| Formula | Space group | System | Method | Result |
|---|---|---|---|---|
| Sr2ZnWO6 (010) | P2_1/c, no. 14 | 11.4 Å film | DFT (PBE) | valence band maximum below the vacuum level 5.74 eV |
| Ba3ZrTi2O9 | Amm2 | neutral Ba vacancy (site 1 of 2), 30-atom cell | MS2 | net spin magnetisation per cell 2 μ_B; maximum local spin moment 0.235 μ_B |